formula  space group  system  functional  remark  result
Hf5Si3  P63/mcm  Be substituting for Si, 1 in 12  HSE12s  -  D(E) averaged from about 0.4 eV below to about 0.4 eV above EF 0.382 states/eV per atom
Cr3Mn3Te8  R-3m  S substituting for Te (next to 3 Cr and 1 Mn), 1 in 16  r2SCAN meta-GGA  -  D(E) averaged from about 0.4 eV below to about 0.4 eV above EF 0.230 states/eV per atom; spin polarisation in the vicinity of the Fermi level 99.57 %; net magnetic moment of the simulation cell (spin only) 46 Bohr magnetons; highest spin moment of any atom 4.414 Bohr magnetons
Sc3Co2Al4  P-6  neutral Al-on-Sc antisite defect (Al_{Sc}), supercell of 27 atoms  r2SCAN meta-GGA  -  D(E) averaged from about 0.4 eV below to about 0.4 eV above EF 0.446 states/eV per atom; spin polarisation in the vicinity of the Fermi level -3.33 %; net magnetic moment of the simulation cell (spin only) 1.894 Bohr magnetons; highest spin moment of any atom 0.804 Bohr magnetons
MgLaCuZn  F-43m  -  rMS-RPBEl  -  D(E) averaged from about 0.4 eV below to about 0.4 eV above EF 0.544 states/eV per atom
MoVS3Se  P3m1  neutral Mo monovacancy (v_{Mo}) (next to 3 S and 3 Se), supercell of 36 atoms  r2SCAN+D3(BJ)  -  D(E) averaged from about 0.4 eV below to about 0.4 eV above EF 0.321 states/eV per atom; spin polarisation in the vicinity of the Fermi level -21.88 %; net magnetic moment of the simulation cell (spin only) 6.025 Bohr magnetons; highest spin moment of any atom 0.967 Bohr magnetons
zirconium triselenide  P21/m  Li dopant on a Se site (Li_{Se}) (site 2 of 3), site fraction 1/24  rVV10  -  D(E) averaged from about 0.4 eV below to about 0.4 eV above EF 0.129 states/eV per atom
Nb5V3C3N5  P3m1  O dopant on a N site (O_{N}) (site 3 of 5), 20% O doping  HSE06 hybrid DFT  -  D(E) averaged from about 0.4 eV below to about 0.4 eV above EF 0.290 states/eV per atom
Hf2Ni2Sn(100) surface  P42/mnm  14.0-Å-thick slab  r2SCAN meta-GGA  -  D(E) averaged from about 0.4 eV below to about 0.4 eV above EF 0.557 states/eV per atom
β-Mn-type Mo3Al2C  -  O dopant on a C site (O_{C}), site fraction 1/4  DFT-LDA  -  D(E) averaged from about 0.4 eV below to about 0.4 eV above EF 0.698 states/eV per atom
La2CuAl3  P63/mmc  neutral interstitial Al (Al_{i}), supercell of 36 atoms  DFT (PBEsol)  -  D(E) averaged from about 0.4 eV below to about 0.4 eV above EF 0.535 states/eV per atom
MgSc4AgZn2  R-3m  Hg substituting for Ag, 25% Hg  optB88-vdW  -  D(E) averaged from about 0.4 eV below to about 0.4 eV above EF 0.972 states/eV per atom
La4Pt2Pd2AsP3  Imm2  -  DFT (PBEsol)  -  D(E) averaged from about 0.4 eV below to about 0.4 eV above EF 0.399 states/eV per atom; mixing enthalpy with respect to P-6m2 La2PtPdP2 and P-6m2 La2PtPdAs2 5.116 meV/atom
TaMoSe2Te2  P3m1  Br dopant on a Te site (Br_{Te}) (site 1 of 4), site fraction 1/12  rVV10  -  D(E) averaged from about 0.4 eV below to about 0.4 eV above EF 0.631 states/eV per atom; spin polarisation in the vicinity of the Fermi level -0.90 %
TiTa2Mo5  I4/mmm  neutral Mo monovacancy (V_{Mo}) (next to 8 Mo), supercell of 32 atoms  DFT (PBEsol)  -  D(E) averaged from about 0.4 eV below to about 0.4 eV above EF 0.882 states/eV per atom
Ba7Bi3O2  I4/mmm  -  BEEF-vdW  -  D(E) averaged from about 0.4 eV below to about 0.4 eV above EF 0.481 states/eV per atom
Ta2MoAlN2  P4/nmm  neutral Al monovacancy (V_{Al}), supercell of 48 atoms  r2SCAN meta-GGA  -  D(E) averaged from about 0.4 eV below to about 0.4 eV above EF 0.266 states/eV per atom
MgMoPd6  P4/mmm  Co dopant on a Pd site (Co_{Pd}) (next to 4 Mo and 8 Pd), site fraction 1/24  BEEF-vdW  -  D(E) averaged from about 0.4 eV below to about 0.4 eV above EF 0.653 states/eV per atom
FeAl2B2  P4/mbm  -  DFT (PBEsol)  -  D(E) averaged from about 0.4 eV below to about 0.4 eV above EF 0.382 states/eV per atom; highest spin moment of any atom 0.002 Bohr magnetons; spin polarisation in the vicinity of the Fermi level 0.26 %
TaMnPt2  P4/mmm  Hf substituting for Ta, 1 in 8  r2SCAN+rVV10  doubtful: the average over energy may be far from the value at the Fermi level itself, and can even change the other way  D(E) averaged from about 0.4 eV below to about 0.4 eV above EF 0.382 states/eV per atom; spin polarisation in the vicinity of the Fermi level -47.34 %
ordered Hf0.25Zr0.75P  Pm-3m  Sb dopant on a P site (Sb_{P}) (next to 2 Hf and 4 Zr), site fraction 1/16  HISS  -  D(E) averaged from about 0.4 eV below to about 0.4 eV above EF 0.349 states/eV per atom
beta-Ti3Au  -  Ag dopant on a Ti site (Ag_{Ti}), site fraction 1/24  HSE06 hybrid DFT  -  D(E) averaged from about 0.4 eV below to about 0.4 eV above EF 0.625 states/eV per atom
WSnS3Te  Imm2  -  r2SCAN+rVV10  -  D(E) averaged from about 0.4 eV below to about 0.4 eV above EF 0.329 states/eV per atom
Ag16SiGe  C2/m  -  AM05  doubtful  D(E) averaged from about 0.4 eV below to about 0.4 eV above EF 0.261 states/eV per atom
CrGeO4  I41md  -  TM  -  D(E) averaged from about 0.4 eV below to about 0.4 eV above EF 0.168 states/eV per atom; spin polarisation in the vicinity of the Fermi level 98.91 %; highest spin moment of any atom 2.039 Bohr magnetons